{"compound": "atomic I adsorbed on Ir(111) precovered with 5.8 I per nm²", "system": "1.03 nm² cell", "method": "rev-vdW-DF2", "q_ads (Bader) [e]": 0.06, "adsorbate-induced work function change [eV]": 0.14, "highest-frequency harmonic mode of the adsorbate [cm^-1]": 130}
{"compound": "SiMe3(NMe2) adsorbed on bare amorphous Al2O3", "system": "adsorbed as the whole molecule, 0.90 per square nanometre", "method": "r2SCAN+rVV10", "remark": "not checked against measurements; one small patch, and a learned potential made the glass; at best metastable, as a reacted form is lower in r2SCAN+rVV10", "adsorption energy E_ads (negative = exothermic) [eV]": -1.95}
{"compound": "half-monolayer (2×1)-O structure on W(110), with O in threefold-coordinated hollows, after adsorbing F at an areal density of 3.5 × 10¹⁴ cm⁻²", "system": "removal of one surface atom as WOF4(g), surface area of 1.13 nm² per cell", "method": "RPBE//r2SCAN+rVV10", "remark": "not checked against measurements; an upper bound", "energy of removal at the most favourable site found, using surface ligands where any are needed [eV]": 3.89}
{"compound": "Ge(111) covered by 1 ML H (one per top Ge atom)", "system": "etch step (*Ge)GeCl3 + Cl(g) → *Ge• + GeCl4(g) (Cl• breaking the last Ge-Ge back bond), surface area of 1.25 nm² per cell", "method": "rev-vdW-DF2//r2SCAN+rVV10", "remark": "not checked against measurements; its electronic state is in doubt", "energy of the desorbed gaseous product relative to its adsorbed state [eV]": 0.28}
{"compound": "baddeleyite-type HfO2", "system": "complex formed by substitutional S on the O site and Cu at an interstitial site (S_O–Cu_i), charge +2, spin 1/2, on the O site with 3 Hf at a mean 2.08 Å, about C1 symmetry, nucleus: O with 1 Cu at 1.93 Å and 3 Hf at 2.12 to 2.26 Å, 1.93 Å from the atom with the most spin", "method": "HSE", "¹⁷O hyperfine coupling (Axx + Ayy + Azz)/3 [MHz]": -38.5, "axial component of the ¹⁷O hyperfine tensor, (A∥ − A_iso)/2 [MHz]": -14.6, "¹⁷O quadrupole coupling constant [MHz]": -3.63, "nuclear quadrupole coupling asymmetry η": 0.82, "atomic spin population (Voronoi partitioning) [electrons]": 0.081, "s-orbital spin population in the atom's PAW sphere [electrons]": 0.005}
{"compound": "amorphous SiO2 with 4.1 OH per nm²", "system": "band of the Si-O stretch of OH bonded to Si (mixed with the Si-O stretch of O bonded to Ru and Si; the higher in wavenumber of 2 such; one mode per cell) at the reacting site before the step O-H* + O-Ru(EtCp)* → (O)2Ru* + EtCpH (earlier: Ru(EtCp)(dmpd) binds at O-H and loses dmpd as Hdmpd; dmpd = 2,4-dimethylpentadienyl), 1.5 nm² cell", "method": "rev-vdW-DF2", "remark": "one small patch, and a learned potential made the glass", "mean bond distance of the stretching bonds [Å]": 1.594}
{"compound": "Be/Ge co-doped rocksalt GaN with 8.33% Be and 8.33% Ge on the cation sites", "system": "fully relaxed Ga40Be4Ge4N48 supercell, one special quasi-random structure", "method": "LDA", "remark": "not checked against measurements", "a lattice parameter [Å]": 4.173}
{"compound": "the reaction N2H4* → NH2NH* + H* on Rh(211) precovered with 2.8 CH2CHCH2 per nm²", "system": "1.07 nm² cell", "method": "rev-vdW-DF2", "N-H bond length in the transition state (breaking bond) [Å]": 1.57, "rigid-slab imaginary frequency at the first-order saddle point, given as a positive number [cm^-1]": 944, "Q_ads^TS (Bader, net) [e]": -0.03, "ZPVE correction to the forward barrier height [eV]": -0.23}
{"compound": "baddeleyite (ZrO2)", "system": "complex formed by substitutional N on the O site and substitutional Sc on the Zr site (N_O–Sc_Zr), lowest-energy structure taken separately for each charge", "method": "HSE", "remark": "the spin is unsure; not checked against measurements", "ΔE_form at ε_vol = -1.5% (hydrostatic), q = +2, EF at VBM [meV]": 20, "ΔE_form at ε_vol = +1.5% (hydrostatic), q = +2, EF at VBM [meV]": -44, "E_form(ε_biax = -2%) − E_form(ε_biax = 0), (001) plane, q = +2, EF = EV [meV]": -111, "E_form(ε_biax = +2%) − E_form(ε_biax = 0), (001) plane, q = +2, EF = EV [meV]": -81, "change in defect formation energy at -1% strain under uniaxial stress along [100], charge state +2, Fermi level at the VBM [meV]": 14, "change in defect formation energy at +1% strain under uniaxial stress along [100], charge state +2, Fermi level at the VBM [meV]": -19}
{"compound": "reaction Mo(CH2CHCH2)Cp(CO)2* → Mo(CH2CHCH)Cp(CO)2* + H* on Mo(110) precovered with 4.6 NH per nm²", "system": "in-plane cell area 1.75 nm²", "method": "rev-vdW-DF2", "remark": "the barrier may be too high, as the path starts above the reactants' lowest state", "C-H bond length in the transition state (breaking bond) [Å]": 1.57, "rigid-slab imaginary frequency at the first-order saddle point, given as a positive number [cm^-1]": 1041, "Q_ads^TS (Bader, net) [e]": -2.95, "ZPVE correction to the forward barrier height [eV]": -0.12}
{"compound": "cubic In2O3", "system": "substitutional Se on the O site (Se_O), total magnetization (μB): 1 for q = +3, 0 for q = +2, metastable minimum for q = +3", "method": "r²SCAN", "remark": "it has rearranged away from the named sites; one charge is never the lowest (negative U); one charge would lose its carrier to a band; the host also self-traps holes; such barriers missed their lab check, and real ones can be far lower", "classical hole capture barrier at charge +2 from the configuration coordinate diagram [eV]": 0.50}
{"compound": "ZnTe", "space_group": "F-43m", "system": "interstitial Au", "method": "DD-RSH-CAM", "remark": "a lower state may be missing; spin-orbit coupling matters here, and is left out; less sure for a partly filled d or f shell; a charge may not be stable; this method missed its lab check", "(+1/0) defect level above the top of the valence band [eV]": 1.98, "(+1/0) defect level below the bottom of the conduction band [eV]": 0.82, "(0/−1) defect level above the top of the valence band [eV]": 2.16, "(0/−1) defect level below the bottom of the conduction band [eV]": 0.65}
{"compound": "amorphous In-Ga-Zn-O (In:Ga:Zn = 3:1:1)", "system": "O atom (bonded to 2 In, 1 Ga and 1 Zn at 1.92 to 2.21 Å), defect-free, melt-quenched sample 6", "method": "HSE06 on r2SCAN geometries", "remark": "such values missed their lab check; a learned potential made the glass", "¹⁷O QCC (C_Q) [MHz]": 1.91}
{"compound": "6-atom Mn cluster on the clean buckled-dimer Si(100)-p(2×2) surface", "system": "putative global minimum, unreacted with the surface", "method": "rev-vdW-DF2", "remark": "the same calculation in r2SCAN+rVV10 missed its lab check; an atom lies within the surface; may include a change of the surface itself; the intact adatom is only metastable; the flat form isn't level", "energy to remove one atom from the cluster as an isolated adatom [eV]": 0.89}
{"compound": "4H-SiC", "system": "complex formed by substitutional Mg on the Si site and F at an interstitial site (Mg_Si–F_i), 4H polytype, charge +1, spin 1, on the quasi-cubic site of Si, about Cs symmetry, nucleus: C with 4 Si at 1.88 to 1.90 Å, 2.82 Å from the atom with the most spin, mean of 2 alike", "method": "DD-PBE0 on HSE06 geometries", "isotropic HFCC for ¹³C [MHz]": 5.87, "b(¹³C) (where A∥ = a + 2b) [MHz]": 3.49, "atomic spin population (Voronoi partitioning) [electrons]": 0.060}
{"compound": "α-PdCl2, (110) surface", "system": "ligand transfer Cl* + Zn(C2H5)2 → C2H5* + ZnCl(C2H5), which hands C2H5 to a top Pd atom (originally bonded to 4 Cl), surface area of 1.55 nm² per cell", "method": "transition-state theory on rev-vdW-DF2//r2SCAN+rVV10", "remark": "r2SCAN+rVV10 missed its lab check on barriers", "log10 of the rate constant (s⁻¹) from the adsorbed state at 150 °C": 5.2, "log10 of the rate constant (s⁻¹) from the adsorbed state at 250 °C": 6.6, "log10 of the rate constant (s⁻¹) from the adsorbed state at 350 °C": 7.6}